Task: estimate the ωB97X-D3(BJ) result for the addition MoO2Br2(g) + HBr(g) → MoO(OH)Br3(g).
Answer: d(H–Br) of the broken bond in the product 2.76 Å, Mayer bond index for the cleaved H-Br bond in the product 0.00, r(Mo–Br) for the bond formed in the product 2.50 Å, Mo–Br Mayer bond order in the product (new bond) 0.96, r(H–O) for the bond formed in the product 0.97 Å and H–O Mayer bond order in the product (new bond) 0.93

Q: What does ωB97X-D3(BJ) give for the gas-phase protonolysis TS for TaBr2F3 + HF → TaBrF4 + HBr (S = 0 pathway)?
A: The H···Br separation in the nascent bond is 1.64 Å and the Mayer bond order of the developing hydrogen–bromine bond is 0.57.

Task: estimate the ωB97X-D3(BJ) result for the gas-phase protolysis Sc(OH)2Br + H2O → Sc(OH)3 + HBr.
Answer: H-Br distance (new bond, second product) 1.42 Å and Mayer bond index for the H-Br bond formed in the second product 0.99

Q: What does ωB97X-D3(BJ) give for the transition state of the gas-phase protolysis TaHBr4 + H2 → TaH2Br3 + HBr (singlet path)?
A: The H···Br separation in the nascent bond is 1.47 Å and the Mayer bond order of the developing hydrogen–bromine bond is 0.81.

Q: What does ωB97X-D3(BJ) give for the reactant adduct in the vapor-phase protolysis step Ti(OH)2Br2 + H2O → Ti(OH)3Br + HBr (singlet state)?
A: The d(H–Br) for the bond formed by the reaction is 2.61 Å and the bond order (Mayer) of the H–Br bond formed on going from reactants to products is 0.04.

Task: estimate the ωB97X-D3(BJ) result for the gas-phase protonolysis TS for MoBr4 + CH3OH → Mo(CH3O)Br3 + HBr (on the triplet surface).
Answer: H···Br separation in the nascent bond 1.57 Å and Mayer bond order of the developing hydrogen–bromine bond 0.68